1. GaN capped with Si3N4 on its polar surfaces, N dangling bond (backed by two Si and one Ga) (charge -1; 1.1 Å into the amorphous Si3N4 from the interface at the Ga face (0001) of GaN; nearest its centre are N at 0.0 Å, Si at 1.7 Å and Si at 1.7 Å) in a stack: PBEsol on HSE06 geometries (remark: atoms' shifts narrowly missed their lab check; one small model of the interface) initial-state N 1s binding-energy shift caused by the defect (one atom 0.0 Å from the defect's centre) -1.91 eV, initial-state Si 2p binding-energy shift caused by the defect (one atom 1.7 Å from the defect's centre, the lower in value of 2 sorts there) -0.85 eV, initial-state Si 2p binding-energy shift caused by the defect (one atom 1.7 Å from the defect's centre, the higher in value of 2 sorts there) -0.76 eV, initial-state Ga 2p binding-energy shift caused by the defect (one atom 1.9 Å from the defect's centre) -0.73 eV, initial-state N 1s binding-energy shift caused by the defect (one atom 2.8 Å from the defect's centre, the 3rd highest in value of 3 sorts there) -0.76 eV, initial-state N 1s binding-energy shift caused by the defect (mean over 2 atoms 2.8 Å from the defect's centre, the 2nd highest in value of 3 sorts there) -0.59 eV
2. amorphous In-Ga-Zn oxide (In:Ga:Zn = 2:1:2), O atom (bonded to 3 In; 3.48 Å from the defect) at an O vacancy holding one H (charge -1; as H on metal; the missing O was bonded to 1 In, 1 Ga and 1 Zn; nearest metals Ga at 1.5 Å, Zn at 1.9 Å, In at 2.0 Å, Zn at 3.4 Å and Zn at 3.7 Å): LAK on r2SCAN geometries (remark: such values missed their lab check; a learned potential made the glass; it may ionize in a larger cell; metals trap two of the electrons, and in HSE06 such forms are almost never as stable as charge +1) quadrupole coupling C_Q of ¹⁷O 3.43 MHz
3. AlSb (F-43m) with Te on 6.25% of the Sb sites (1.1×10²¹ cm⁻³), periodic array of neutral dopants, at the undoped r2SCAN+rVV10 lattice, no spin-orbit coupling: HSE06 on r2SCAN geometries (remark: not checked against measurements) band velocity relative to the undoped band's (corrected for the array's band folding, at the Fermi surface) 0.99, spectral weight kept by the unfolded band (at the Fermi surface) 95 %, share of the band on Te (at the Fermi surface) 5.6 %, share of the band on the replaced atom before doping (at the Fermi surface) 3.4 %
4. Nd-doped rocksalt AlN with 4.17% of the cation sites substituted, 0 GPa, Al46Nd2N48 quasirandom supercell, single configuration: r2SCAN+rVV10 mean Bader charge of Al 2.54 e, mean Bader charge of Nd 1.85 e, mean Bader charge of N -2.51 e
5. monoclinic ZrO2 (space group P21/c), Cl on O's site, on the O site with 3 Zr neighbours at a mean 2.09 Å, net spin 0 μB at charge +3 and 1 μB at charge +2, in a metastable form at charge +2: DD-r2SCAN (remark: it has rearranged away from the named sites; the same atoms are lower as another defect; one charge is never the lowest (negative U); the host also self-traps holes; such values missed their lab check) vertical photoionization energy (hole release from charge +3) 4.57 eV
6. InAl3As4 (space group P-43m), Pb_In center, ordered phase of the alloy: DD-RSH-CAM (remark: this method missed its lab check) highest stable charge 1 e, lowest stable charge -1 e
7. dissociation of adsorbed SiH3CH3 into adsorbed SiH2CH3 and H on the Si-terminated C54-TiSi2(111) surface precovered with 1.7 C6H6/nm², 1.82 nm² of surface per periodic cell: optB88-vdW//rev-vdW-DF2 (remark: the same calculation in rev-vdW-DF2 missed its lab check on clean surfaces' barriers; it binds differently on the clean surface; the clean surface's cell may differ in width; the clean surface's value is doubtful) energy of the transition state less that on the clean surface, both relative to the gas -0.08 eV
8. reaction CH3OH* + Cl* → CH3O* + HCl* on Rh(211) precovered with 5.6 Cl per nm², 1.07 nm² of surface per periodic cell: RPBE//rev-vdW-DF2 (remark: not checked against measurements) reaction energy (each species adsorbed separately) 0.73 eV
9. amorphous In-Zn oxide (In:Zn = 1:5), Zn atom (neighbours O at 1.94, 2.01, 2.08 and 2.10 Å; nearest metal Zn at 2.89 Å; 5.36 Å from the defect) at an O vacancy holding one H (charge 0; as H on metal; the missing O was bonded to 3 In; nearest metals In at 2.1 Å, In at 2.2 Å, In at 2.8 Å, In at 3.5 Å and Zn at 3.6 Å): HSE06 on r2SCAN geometries (remark: a learned potential made the glass; it may ionize in a larger cell; this form is never the stable one in HSE06) net s spin on the atom (in its PAW sphere) 0.003 electrons, net p spin on the atom (in its PAW sphere) 0.002 electrons, net d spin on the atom (in its PAW sphere) 0.001 electrons
10. non-crystalline In-Ga oxide of metal composition In:Ga = 2:1, O atom (neighbours Ga at 1.86 Å (which has 4 O), In at 2.17 Å (5 O), In at 2.22 Å (7 O), In at 2.41 Å (7 O)), defect-free, melt-quenched sample 4, broadened by 1 eV, energy scale aligned to the experimental peak of ZnO: r2SCAN with a full core hole (remark: not checked against measurements; a learned potential made the glass) peak cross-section of the O K-edge absorption (1st of 2 peaks) 1.19 Mb, peak cross-section of the O K-edge absorption (2nd of 2 peaks) 1.07 Mb
11. non-crystalline Ga-Zn oxide of metal composition Ga:Zn = 1:2, O atom (bonded to 1 Ga and 3 Zn; 3.16 Å from the defect) at an O vacancy (charge +2; the missing O was bonded to 1 Ga and 2 Zn; nearest metals Zn at 2.3 Å, Zn at 2.6 Å, Ga at 2.9 Å, Zn at 3.1 Å and Zn at 3.1 Å): r²SCAN (remark: not checked against measurements; a learned potential made the glass; without the cell's charged background, about 0.2 eV higher per unit of positive charge; with the core hole its sign may differ) initial-state O 1s binding-energy shift (relative to its element's mean in the defect-free film) 0.51 eV, initial-state O 1s binding-energy shift (relative to the same atom without the defect) 0.07 eV
12. F2 on hydroxylated wurtzite ZnO (10-10) with 3.0 on-top OH, 3.0 bridging OH and 3.0 co-adsorbed H2O molecules per nm², not dissociated, surface concentration 0.75E14 cm-2: r2SCAN+rVV10 (remark: at best metastable, as a reacted form is lower in r2SCAN+rVV10) shortest hydrogen bond (O-H···F, from the surface's H to the acceptor) 2.15 Å, largest change in F-F bond length on adsorption 0.098 Å
13. BH3 on a distorted clean cubic TaN(100) surface, not dissociated, surface concentration 0.65E14 cm-2: RPBE (remark: the same calculation in r2SCAN+rVV10 missed its lab check; the thin slab distorts; the surface is metastable, as it has a lower form) adsorption energy (against half a free B2H6 molecule) -1.14 eV
14. bare GaAs (110) substrate, N atom (bonded to 2 C and Sn, and to Ga of the surface) of intact adsorbed Sn(NMe2)4, 0.74 nm⁻² coverage: r2SCAN on r2SCAN+rVV10 geometries (remark: partly dissociated, with a bond stretched by over 18%) Bader charge of N (ground state) -1.26 e, Bader charge of N (with the core hole, counting its charge) -1.21 e, adsorbate's gain of Bader electrons with the core hole (which overstates the charge transfer) 0.33
15. Si0.5Ge0.5(100)-p(2×2) (clean, buckled dimers), recoil ejection of Si from the surface, kick along the outward normal to the Si atom, which has 3 Si-Ge and 1 Si-Si bonds to the surface and lies 1.55 Å below the highest atom, 1.22 nm² cell at 0 K: r²SCAN (remark: not checked against measurements) frozen-atom removal energy (to take neutral Si far away with every atom frozen) 7.43 eV
16. Hf(NH2)2F2 + NH3 → Hf(NH2)3F + HF (gas-phase protonolysis): collision-limit rate theory on ωB97M-V//ωB97X-D3(BJ) (remark: this method missed its lab check on rates; no saddle was found, and the real rate may be far lower) log10 of an upper bound on the rate constant in cm³ molecule⁻¹ s⁻¹ (100 °C, high-pressure limit) -25.7, log10 of an upper bound on the rate constant in cm³ molecule⁻¹ s⁻¹ (200 °C, high-pressure limit) -22.2, log10 of an upper bound on the rate constant in cm³ molecule⁻¹ s⁻¹ (300 °C, high-pressure limit) -19.9, log10 of an upper bound on the rate constant in cm³ molecule⁻¹ s⁻¹ (400 °C, high-pressure limit) -18.3